At the DFT (PBEsol) level, ClSbSr$_{4}$Te$_{2}$ in I4/mmm shows a bulk modulus of 32 GPa.
According to PET-OMat-S+D3(BJ) (machine-learned potential), ordered Al$_{2}$Se$_{1.5}$S$_{1.5}$ in Cm has a bulk modulus of 38 GPa.